DFT results

Calculations on tetragonal ZnCu2Au (P4/mmm) with HSE06 (remark: without LO-TO splitting) yield a highest phonon wavenumber at q = 0 (without LO–TO splitting) of 194 cm⁻¹.